Relaxed structures from a DFT study of these cases:
- N on O's site with added H near the interface of amorphous HfO2 on amorphous InGa3Zn2O8
- N on O's site near the interface of amorphous HfO2 on amorphous InGa3Zn2O8

They can include metastable forms and reference structures, such as a clean host or a free molecule. Learned potentials proposed many of the starting structures, and made any amorphous part.

A periodic cell (Ga30HHf40In10NO159Zn20), relaxed in r2SCAN:
261
Lattice="11 0 0 0 11 0 0 0 25.96" pbc="T T T"
O 6.31 8.374 0.003
Ga 0.876 4.839 0.195
O 0.631 1.322 0.374
Ga 1.82 9.345 0.554
O 4.521 5.739 0.73
O 4.291 10.994 0.657
O 0.574 8.016 0.801
O 3.466 8.461 0.902
Zn 4.771 1.893 0.995
O 10.276 5.823 0.952
In 9.727 2.448 1.094
O 7.693 9.96 1.33
Zn 7.281 0.857 1.721
O 1.838 5.506 1.68
O 7.192 5.869 1.707
Zn 7.093 7.971 1.788
In 9.784 9.83 1.833
O 1.032 10.357 1.933
Ga 1.396 1.297 2.126
O 6.226 2.636 2.142
Zn 5.717 4.584 2.074
Ga 4.516 9.783 2.087
O 3.153 2.03 2.171
Ga 0.509 6.772 2.274
O 9.054 7.79 2.33
O 0.579 3.036 2.38
In 3.467 6.784 2.44
O 9.333 0.875 2.475
Ga 8.899 5.615 2.541
O 8.906 3.727 2.58
Zn 2.626 3.844 2.682
O 5.242 8.09 2.841
O 5.769 0.078 2.986
O 1.706 7.863 3.155
O 4.239 4.921 3.354
O 3.346 10.166 3.465
Zn 7.548 2.875 3.638
O 10.59 5.8 3.566
Zn 4.03 1.01 3.708
Ga 1.504 9.677 3.729
Ga 0.154 4.07 3.891
O 10.295 9.669 3.986
O 1.181 0.776 4.056
O 8.165 6.077 4.287
In 10.089 0.823 4.509
O 1.897 4.277 4.544
In 9.049 7.978 4.487
Ga 6.748 10.692 4.479
Ga 5.438 7.91 4.694
O 7.094 8.923 4.687
O 8.021 1.026 4.936
O 3.482 6.938 4.858
O 10.281 2.975 5.081
O 6.613 3.598 5.106
Ga 3.453 5.086 5.111
O 3.679 2.002 5.254
Ga 7.216 5.232 5.573
O 1.611 9.348 5.581
O 5.902 6.49 5.729
O 5.872 0.309 5.973
In 1.876 1.342 6.022
Zn 5.079 2.915 6.134
Ga 2.748 8.054 6.111
O 4.556 8.764 6.298
O 9.729 7.938 6.442
O 10.809 0.38 6.548
Zn 0.007 9.357 6.669
Ga 7.477 1.176 6.777
O 4.067 4.557 6.763
Ga 10.47 3.42 6.864
Ga 4.708 10.451 7.08
O 7.946 5.228 7.289
O 10.541 5.19 7.291
O 3.009 0.091 7.381
O 1.085 2.694 7.399
Zn 5.695 7.393 7.38
O 6.29 2.362 7.588
O 9.077 2.358 7.608
Ga 9.137 6.645 7.608
O 1.989 7.474 7.677
O 8.316 10.812 7.792
Ga 9.957 0.65 8.239
O 7.414 7.724 8.228
Zn 0.919 5.882 8.316
Ga 4.212 4.896 8.603
O 0.324 9.886 8.638
O 5.754 10.458 8.583
In 7.653 3.648 8.724
O 4.524 6.818 8.807
Ga 7.421 9.493 8.851
Ga 2.149 10.433 8.891
O 3.764 3.103 9.145
Zn 5.486 1.518 9.16
Zn 1.786 2.581 9.181
O 10.155 6.968 9.213
O 5.953 4.745 9.433
Ga 2.799 7.485 9.411
O 3.418 9.256 9.545
O 2.397 5.572 9.58
O 1.918 0.827 9.975
Ga 10.665 8.77 10.013
O 9.92 1.038 10.078
O 7.143 2.076 10.132
H 3.733 3.354 10.112
In 6.316 6.7 10.13
O 8.882 9.439 10.167
O 0.786 3.437 10.546
O 8.746 4.247 10.521
O 6.356 8.88 10.464
O 1.305 7.935 10.563
O 4.716 0.743 10.696
Ga 9.502 5.943 10.687
Ga 4.794 9.916 10.677
Ga 8.298 0.923 10.993
Zn 0.566 0.513 11.2
O 8.102 6.951 11.186
Ga 1.766 4.841 11.366
O 3.462 3.981 11.57
Zn 7.33 3.517 11.739
O 10.939 5.563 11.702
Ga 7.859 8.871 11.691
O 0.058 9.657 11.84
O 5.131 6.648 11.852
In 10.293 3.131 11.988
In 4.517 2.103 12.17
O 7.5 10.755 12.199
O 4.479 9.419 12.404
O 8.49 2.038 12.504
Ga 4.736 5.015 12.453
Ga 1.118 8.081 12.461
O 2.085 6.394 12.774
O 0.159 1.316 12.916
N 5.854 3.559 12.917
O 3.019 1.063 13.07
O 1.223 3.847 13.21
Zn 5.635 8.048 13.173
O 7.533 8.315 13.39
O 10.587 7.537 13.489
Zn 10.409 10.428 13.47
O 9.598 4.256 13.69
Zn 3.384 10.211 13.678
Hf 0.143 5.591 13.823
O 2.096 8.652 14.04
Hf 7.424 0.799 14.095
Hf 1.718 2.158 14.067
O 4.241 5.285 14.268
Zn 8.953 7.67 14.516
Hf 3.118 6.916 14.651
O 8.894 10.666 14.702
O 5.662 1.799 14.902
O 4.884 7.91 14.954
O 0.342 10.531 15.148
Hf 5.25 3.78 15.163
O 8.543 2.114 15.306
O 1.591 5.691 15.283
O 6.208 10.442 15.275
O 3.144 2.931 15.43
O 7.005 4.865 15.514
O 3.112 10.682 15.531
Hf 8.853 4.146 15.643
O 9.992 5.889 15.593
O 0.674 1.957 15.769
Hf 9.987 0.818 16.09
O 8.001 7.812 16.164
Hf 1.528 9.379 16.195
Hf 4.753 0.534 16.318
Hf 6.188 8.692 16.384
O 2.679 7.623 16.588
O 10.947 8.028 16.779
O 10.981 4.003 16.976
Hf 0.607 6.097 17.017
Hf 1.895 2.965 17.159
O 5.3 3.939 17.171
O 9.995 10.355 17.529
O 8.419 4.274 17.627
O 5.462 7.15 17.592
O 4.811 9.754 17.578
O 6.087 1.156 17.714
O 3.535 1.74 17.824
Hf 6.775 5.533 17.832
Hf 9.101 8.441 17.808
O 9.567 1.808 17.868
O 2.12 10.009 17.949
O 2.162 4.822 17.979
O 7.384 9.558 18.008
Hf 3.645 8.062 18.417
O 1.086 1.721 18.594
O 8.189 6.779 18.706
Hf 10.056 3.62 18.819
Hf 5.288 2.757 18.855
O 10.738 5.731 18.87
O 1.675 7.517 19.046
Hf 10.157 0.423 19.247
Hf 2.695 0.45 19.33
Hf 6.547 10.956 19.328
O 6.109 4.689 19.487
O 3.838 6.393 19.641
O 10.112 8.376 19.588
O 6.969 2.059 19.868
Hf 1.786 5.611 19.899
O 4.668 0.905 19.996
O 3.431 9.398 20.049
O 8.845 4.474 20.197
O 0.817 10.726 20.201
O 8.454 10.784 20.154
O 0.737 3.885 20.276
O 4.167 3.405 20.437
Hf 9.445 6.433 20.43
O 9.886 2.07 20.457
Hf 0.919 8.723 20.547
O 6.21 9.754 20.998
O 2.374 1.573 21.135
Hf 4.733 5.296 21.178
Hf 7.643 3.265 21.316
O 0.393 6.733 21.283
O 8.086 7.656 21.341
Hf 0.578 2.311 21.518
O 2.66 5.563 21.733
Hf 4.41 9.029 21.861
Hf 8.168 9.595 21.85
Hf 4.211 1.992 22.021
O 6.625 4.88 22.01
O 5.31 7.16 22.003
O 10.31 9.441 21.969
O 2.308 8.406 22.111
O 9.115 5.625 22.428
O 6.223 2.133 22.522
O 4.23 10.946 22.523
O 4.234 3.959 22.907
Hf 7.249 6.644 22.942
O 8.702 2.793 22.975
O 0.475 3.478 23.126
Hf 1.647 6.736 23.069
O 0.445 0.93 23.228
O 7.245 8.677 23.516
O 8.712 10.74 23.518
Hf 10.711 10.145 23.776
Hf 9.649 4.378 23.899
O 3.174 1.7 24.024
O 0.357 8.185 23.974
O 4.287 8.908 24.015
Hf 7.104 2.185 24.415
O 3.124 6.347 24.395
O 0.327 5.774 24.512
O 5.813 5.95 24.471
Hf 3.931 10.845 24.556
O 6.079 0.287 24.681
Hf 1.27 2.175 24.662
O 8.525 6.5 24.7
Hf 4.147 4.472 24.791
O 1.917 10.278 24.947
O 8.04 3.897 25.107
Hf 7.515 9.953 25.161
O 5.424 2.991 25.406
Hf 10.211 7.343 25.399
Hf 4.655 7.446 25.355
O 10.685 3.486 25.533
O 2.339 3.814 25.48
O 9.628 9.396 25.534
Zn 7.219 5.474 25.813
O 8.209 1.254 25.893

A periodic cell (Ga30HHf40In10NO159Zn20), relaxed in r2SCAN:
261
Lattice="11 0 0 0 11 0 0 0 25.96" pbc="T T T"
O 6.326 8.368 0.016
Ga 0.889 4.844 0.209
O 0.648 1.327 0.369
Ga 1.837 9.336 0.553
O 4.533 5.737 0.734
O 4.292 10.984 0.657
O 0.614 7.986 0.787
O 3.482 8.453 0.915
Zn 4.776 1.885 0.999
O 10.288 5.818 0.96
In 9.741 2.445 1.1
O 7.702 9.953 1.346
Zn 7.291 0.855 1.725
O 1.852 5.494 1.701
O 7.204 5.862 1.719
Zn 7.105 7.962 1.805
In 9.79 9.828 1.844
O 1.035 10.348 1.919
Ga 1.408 1.293 2.126
O 6.241 2.618 2.135
Zn 5.733 4.57 2.097
Ga 4.523 9.769 2.091
O 3.166 2.019 2.179
Ga 0.521 6.762 2.282
O 9.078 7.778 2.331
O 0.594 3.031 2.391
O 9.348 0.87 2.477
In 3.479 6.762 2.477
O 8.912 3.712 2.585
Ga 8.912 5.596 2.551
Zn 2.644 3.83 2.711
O 5.251 8.072 2.86
O 5.777 0.06 2.979
O 1.711 7.861 3.163
O 4.258 4.888 3.375
O 3.353 10.154 3.463
Zn 7.56 2.847 3.641
O 10.605 5.784 3.576
Zn 4.04 0.994 3.718
Ga 1.506 9.678 3.72
Ga 0.182 4.056 3.917
O 10.31 9.654 3.985
O 1.197 0.756 4.051
O 8.176 6.06 4.298
In 10.108 0.807 4.514
In 9.087 7.95 4.492
Ga 6.767 10.663 4.46
O 1.922 4.254 4.578
Ga 5.491 7.887 4.708
O 7.131 8.897 4.673
O 8.037 0.992 4.934
O 3.472 6.878 4.859
O 10.313 2.936 5.085
O 6.596 3.575 5.082
Ga 3.494 5.034 5.166
O 3.688 1.964 5.276
Ga 7.223 5.19 5.569
O 1.621 9.351 5.57
O 5.897 6.439 5.723
O 5.88 0.258 5.952
In 1.895 1.278 6.043
Ga 2.76 8.048 6.062
Zn 5.091 2.873 6.166
O 4.575 8.7 6.294
O 10.829 0.351 6.549
O 9.737 7.918 6.459
Zn 0.029 9.335 6.681
Ga 7.492 1.099 6.777
O 4.098 4.503 6.838
Ga 10.515 3.359 6.875
Ga 4.73 10.389 7.067
O 10.504 5.154 7.181
O 7.914 5.192 7.301
O 3.031 0.02 7.398
O 1.123 2.635 7.439
Zn 5.61 7.234 7.416
O 6.346 2.316 7.562
O 9.126 2.313 7.622
Ga 9.091 6.623 7.604
O 2 7.507 7.644
O 8.351 10.755 7.788
Zn 0.908 5.919 8.082
O 7.369 7.66 8.223
Ga 9.978 0.617 8.253
O 5.792 10.399 8.543
O 0.36 9.878 8.649
In 7.691 3.592 8.716
Ga 4.22 4.657 8.757
Ga 7.423 9.434 8.841
O 4.503 6.657 8.89
Ga 2.198 10.364 8.926
Zn 5.489 1.437 9.129
Zn 1.95 2.497 9.179
O 10.157 6.909 9.178
O 3.899 2.864 9.262
O 2.277 5.49 9.403
Ga 2.79 7.405 9.386
O 6.015 4.662 9.541
O 3.464 9.165 9.551
Ga 10.685 8.732 9.992
O 2.041 0.742 10.056
O 9.935 0.986 10.1
O 7.181 2.011 10.078
In 6.339 6.658 10.146
O 8.904 9.354 10.131
O 8.767 4.186 10.542
O 6.38 8.835 10.492
O 0.799 3.239 10.569
O 1.308 7.904 10.558
Ga 9.522 5.886 10.659
Ga 4.796 9.826 10.739
O 4.935 0.621 10.776
Ga 8.295 0.874 10.985
Ga 1.652 4.805 11.093
Zn 0.597 0.546 11.214
O 8.14 6.895 11.193
O 3.337 4.288 11.511
In 4.114 2.303 11.566
O 0.005 5.507 11.648
Zn 7.151 3.408 11.664
Ga 7.921 8.798 11.692
O 0.065 9.68 11.841
O 5.206 6.673 11.911
In 10.223 3.092 11.97
O 7.642 10.665 12.213
Ga 4.74 5.04 12.387
O 8.384 2.03 12.506
Ga 1.1 8.156 12.481
O 4.399 9.329 12.457
N 5.615 3.45 12.799
O 3.001 1.175 12.923
O 0.101 1.341 12.932
O 2.06 6.556 12.877
Zn 5.693 8.08 13.206
O 1.338 3.839 13.364
O 10.564 7.523 13.434
O 7.583 8.274 13.41
Zn 10.307 10.442 13.449
O 9.662 4.268 13.632
Zn 3.384 10.378 13.609
Hf 0.23 5.597 13.789
Hf 7.396 0.804 14.055
Hf 1.711 2.082 14.107
H 3.092 4.677 14.129
O 2.055 8.81 14.11
O 3.939 5.177 14.22
Zn 8.973 7.598 14.553
Hf 3.068 7.113 14.665
O 8.823 10.685 14.752
O 5.735 1.783 14.987
O 4.95 7.747 14.964
Hf 5.26 3.689 15.091
O 0.263 10.586 15.118
O 6.963 4.808 15.194
O 6.101 10.389 15.208
O 8.535 2.151 15.265
O 1.621 5.786 15.311
O 3.148 2.945 15.457
Hf 8.791 4.185 15.517
O 10.001 5.906 15.532
O 3.008 10.905 15.457
O 0.665 1.956 15.844
Hf 9.941 0.872 16.094
O 7.994 7.785 16.211
Hf 1.467 9.492 16.203
Hf 4.731 0.509 16.326
Hf 6.19 8.693 16.381
O 2.661 7.772 16.587
O 10.912 8.078 16.77
O 10.99 4.051 16.978
Hf 0.559 6.13 16.998
O 5.399 3.959 17.112
Hf 1.881 3.005 17.181
O 8.392 4.379 17.507
O 4.748 9.748 17.486
O 5.441 7.19 17.62
O 9.998 10.41 17.553
O 6.05 1.156 17.736
Hf 9.087 8.501 17.831
O 3.523 1.805 17.867
O 9.523 1.865 17.877
Hf 6.765 5.607 17.892
O 2.108 10.134 17.939
O 2.149 4.884 17.98
O 7.352 9.612 18.001
Hf 3.622 8.114 18.427
O 1.055 1.787 18.648
Hf 5.287 2.801 18.83
Hf 10.018 3.681 18.781
O 8.161 6.85 18.751
O 10.71 5.795 18.857
O 1.657 7.59 19.056
Hf 10.169 0.5 19.258
Hf 6.571 0.024 19.374
Hf 2.692 0.509 19.36
O 6.053 4.766 19.482
O 10.092 8.415 19.606
O 3.81 6.445 19.663
O 6.975 2.122 19.858
Hf 1.768 5.671 19.892
O 4.683 0.941 20.021
O 3.462 9.455 20.037
O 8.77 4.524 20.118
O 0.813 10.769 20.221
O 8.474 10.828 20.179
O 0.689 3.954 20.267
O 4.183 3.427 20.436
Hf 9.437 6.454 20.435
O 9.848 2.141 20.477
Hf 0.887 8.765 20.577
O 6.231 9.784 21.016
O 2.372 1.634 21.156
Hf 4.716 5.317 21.187
Hf 7.686 3.282 21.341
O 0.381 6.769 21.292
O 8.106 7.672 21.374
Hf 0.571 2.379 21.513
O 2.64 5.568 21.731
Hf 4.415 9.047 21.862
Hf 8.181 9.614 21.874
Hf 4.228 2.015 22.024
O 6.621 4.885 22
O 5.323 7.177 22.008
O 10.319 9.466 21.99
O 2.32 8.421 22.101
O 9.104 5.574 22.394
O 6.247 2.145 22.52
O 4.228 10.961 22.522
O 4.239 3.977 22.912
Hf 7.25 6.641 22.943
O 8.713 2.798 23.013
O 0.48 3.511 23.133
Hf 1.654 6.749 23.076
O 0.445 0.954 23.226
O 7.273 8.676 23.54
O 8.723 10.753 23.54
Hf 10.728 10.168 23.799
Hf 9.643 4.404 23.933
O 3.183 1.711 24.034
O 0.357 8.195 23.974
O 4.304 8.916 24.018
Hf 7.115 2.182 24.427
O 3.137 6.359 24.392
O 0.339 5.785 24.52
O 5.828 5.956 24.477
Hf 3.935 10.854 24.558
O 6.084 0.287 24.683
Hf 1.278 2.191 24.657
O 8.561 6.452 24.68
Hf 4.158 4.477 24.804
O 1.919 10.271 24.942
O 8.045 3.886 25.145
Hf 7.524 9.96 25.18
O 5.428 2.988 25.407
Hf 10.223 7.351 25.409
Hf 4.663 7.452 25.366
O 10.696 3.491 25.541
O 2.348 3.827 25.482
O 9.642 9.398 25.552
Zn 7.222 5.474 25.825
O 8.218 1.236 25.898

A periodic cell (Ga30HHf40In10NO159Zn20), relaxed in r2SCAN:
261
Lattice="11 0 0 0 11 0 0 0 25.96" pbc="T T T"
O 6.321 8.359 0.013
Ga 0.88 4.836 0.212
O 0.644 1.321 0.375
Ga 1.832 9.33 0.556
O 4.527 5.731 0.727
O 4.288 10.979 0.655
O 0.616 7.972 0.78
O 3.478 8.449 0.912
Zn 4.77 1.879 1.004
O 10.28 5.81 0.96
In 9.736 2.438 1.107
O 7.693 9.948 1.343
Zn 7.285 0.849 1.729
O 1.848 5.487 1.699
O 7.198 5.858 1.719
Zn 7.099 7.958 1.808
In 9.783 9.825 1.848
O 1.026 10.34 1.921
Ga 1.403 1.286 2.134
O 6.237 2.611 2.135
Zn 5.734 4.564 2.106
Ga 4.52 9.766 2.092
O 3.16 2.015 2.18
Ga 0.517 6.756 2.282
O 9.075 7.777 2.326
O 0.587 3.026 2.394
O 9.339 0.865 2.482
In 3.475 6.759 2.475
O 8.901 3.706 2.584
Ga 8.906 5.589 2.553
Zn 2.642 3.826 2.712
O 5.247 8.068 2.859
O 5.772 0.055 2.985
O 1.707 7.855 3.159
O 4.255 4.889 3.371
O 3.345 10.152 3.459
Zn 7.558 2.835 3.647
O 10.599 5.778 3.574
Zn 4.036 0.988 3.721
Ga 1.5 9.671 3.725
Ga 0.18 4.053 3.922
O 10.306 9.651 3.985
O 1.193 0.752 4.054
O 8.17 6.06 4.292
In 10.104 0.802 4.523
In 9.082 7.948 4.492
Ga 6.759 10.659 4.469
O 1.921 4.258 4.574
Ga 5.481 7.881 4.711
O 7.125 8.892 4.669
O 8.031 0.991 4.937
O 3.476 6.882 4.857
O 10.311 2.934 5.089
O 6.589 3.579 5.075
Ga 3.492 5.036 5.166
O 3.687 1.972 5.269
Ga 7.225 5.189 5.57
O 1.62 9.339 5.572
O 5.899 6.438 5.728
O 5.879 0.252 5.965
In 1.897 1.285 6.046
Ga 2.761 8.041 6.075
Zn 5.09 2.876 6.167
O 4.576 8.698 6.301
O 9.739 7.915 6.455
O 10.831 0.345 6.553
Zn 0.032 9.325 6.69
Ga 7.491 1.096 6.785
O 4.092 4.503 6.835
Ga 10.514 3.36 6.881
Ga 4.731 10.382 7.084
O 10.513 5.154 7.191
O 7.928 5.188 7.293
O 3.032 0.026 7.392
O 1.125 2.639 7.439
Zn 5.63 7.237 7.423
O 6.347 2.321 7.561
O 9.123 2.309 7.621
Ga 9.099 6.624 7.607
O 1.999 7.492 7.649
O 8.35 10.748 7.791
Zn 0.913 5.901 8.115
O 7.384 7.658 8.226
Ga 9.976 0.61 8.253
O 5.794 10.396 8.56
In 7.7 3.597 8.72
O 0.359 9.868 8.652
Ga 4.221 4.673 8.755
O 4.506 6.666 8.884
Ga 7.437 9.428 8.855
Ga 2.191 10.375 8.919
Zn 5.481 1.471 9.124
Zn 1.945 2.522 9.192
O 10.165 6.914 9.182
O 3.891 2.894 9.278
O 2.288 5.491 9.432
Ga 2.797 7.409 9.39
O 6.021 4.67 9.518
O 3.465 9.175 9.522
O 2.024 0.757 10.039
Ga 10.7 8.734 10.016
O 9.922 0.976 10.094
O 7.176 2.03 10.09
In 6.326 6.651 10.167
O 8.915 9.344 10.153
O 0.753 3.266 10.548
O 6.389 8.841 10.49
O 8.759 4.199 10.555
O 1.331 7.903 10.573
Ga 9.511 5.9 10.655
Ga 4.809 9.854 10.687
O 4.918 0.651 10.753
Ga 8.293 0.895 10.995
Ga 1.635 4.802 11.124
Zn 0.581 0.565 11.195
O 8.129 6.896 11.208
In 4.157 2.339 11.584
O 3.307 4.28 11.585
Zn 7.146 3.446 11.672
O 10.986 5.547 11.657
Ga 7.906 8.801 11.708
O 0.101 9.685 11.838
O 5.181 6.69 11.902
In 10.224 3.135 12.021
O 7.648 10.679 12.225
O 4.4 9.377 12.405
O 8.393 2.056 12.512
Ga 4.67 5.087 12.489
Ga 1.154 8.169 12.494
N 5.627 3.496 12.821
O 3.003 1.204 12.916
O 0.091 1.318 12.933
O 2.064 6.527 12.895
Zn 5.634 8.112 13.198
O 1.176 3.82 13.272
O 7.548 8.243 13.419
Zn 10.329 10.44 13.439
O 10.59 7.575 13.455
Zn 3.388 10.385 13.583
O 9.607 4.327 13.694
Hf 0.219 5.637 13.794
Hf 1.693 2.127 14.047
Hf 7.414 0.849 14.06
O 2.116 8.776 14.106
O 4.278 5.374 14.323
H 7.09 5.551 14.553
Zn 9.014 7.714 14.563
Hf 3.106 6.973 14.672
O 8.842 10.686 14.731
O 5.722 1.79 14.95
O 4.888 7.94 14.981
Hf 5.095 3.691 15.088
O 0.272 10.546 15.139
O 8.577 2.154 15.279
O 7.073 4.917 15.285
O 1.608 5.7 15.316
O 6.177 10.426 15.25
O 3.143 2.969 15.422
O 3.046 10.902 15.442
O 10.033 5.971 15.566
Hf 9.069 4.124 15.684
O 0.659 1.962 15.795
Hf 9.956 0.825 16.091
Hf 1.553 9.469 16.133
O 7.994 7.8 16.201
Hf 4.768 0.512 16.304
Hf 6.183 8.709 16.379
O 2.617 7.659 16.61
O 10.934 8.121 16.776
O 10.911 4.046 16.928
Hf 0.615 6.208 17.006
O 5.435 3.961 17.073
Hf 1.864 2.989 17.156
O 4.753 9.754 17.505
O 8.356 4.349 17.552
O 5.427 7.183 17.607
O 9.934 10.41 17.568
O 6.058 1.164 17.732
O 3.521 1.823 17.835
Hf 9.081 8.493 17.831
O 9.546 1.876 17.87
Hf 6.755 5.614 17.885
O 2.135 10.103 17.906
O 2.113 4.833 17.989
O 7.346 9.593 18.034
Hf 3.613 8.1 18.416
O 1.058 1.786 18.614
O 8.159 6.837 18.747
Hf 5.286 2.802 18.815
Hf 10.028 3.677 18.828
O 10.705 5.769 18.837
O 1.637 7.561 19.041
Hf 2.686 0.497 19.326
Hf 10.144 0.495 19.257
Hf 6.554 0.01 19.369
O 6.033 4.766 19.468
O 10.089 8.399 19.605
O 3.792 6.43 19.653
O 6.957 2.119 19.861
Hf 1.758 5.653 19.899
O 4.663 0.929 19.996
O 3.424 9.435 20.039
O 8.769 4.514 20.138
O 0.805 10.758 20.182
O 8.457 10.834 20.189
O 0.678 3.939 20.283
O 4.181 3.416 20.43
Hf 9.432 6.453 20.434
O 9.849 2.134 20.48
Hf 0.892 8.758 20.567
O 6.216 9.777 21.018
O 2.361 1.62 21.138
Hf 4.706 5.309 21.184
Hf 7.666 3.271 21.348
O 0.377 6.755 21.283
O 8.097 7.667 21.367
Hf 0.565 2.355 21.532
O 2.632 5.558 21.732
Hf 4.401 9.04 21.86
Hf 8.172 9.608 21.872
Hf 4.214 2.007 22.017
O 6.611 4.88 21.992
O 5.311 7.17 21.999
O 10.32 9.466 21.978
O 2.304 8.412 22.106
O 9.098 5.579 22.4
O 6.233 2.137 22.521
O 4.216 10.955 22.517
O 4.229 3.968 22.908
Hf 7.243 6.637 22.943
O 8.705 2.792 23.012
O 0.475 3.501 23.139
Hf 1.641 6.739 23.078
O 0.44 0.944 23.227
O 7.267 8.668 23.536
O 8.72 10.74 23.537
Hf 10.723 10.154 23.796
Hf 9.633 4.399 23.936
O 3.173 1.703 24.028
O 0.339 8.182 23.968
O 4.297 8.911 24.013
Hf 7.105 2.175 24.431
O 3.128 6.354 24.388
O 0.328 5.776 24.522
O 5.819 5.95 24.469
Hf 3.929 10.848 24.557
O 6.078 0.278 24.678
Hf 1.271 2.184 24.665
O 8.55 6.446 24.683
Hf 4.15 4.471 24.803
O 1.912 10.262 24.942
O 8.031 3.883 25.141
Hf 7.518 9.953 25.18
O 5.417 2.98 25.405
Hf 10.213 7.344 25.414
Hf 4.656 7.446 25.366
O 10.685 3.483 25.543
O 2.34 3.82 25.481
O 9.637 9.391 25.552
Zn 7.208 5.471 25.825
O 8.21 1.23 25.896
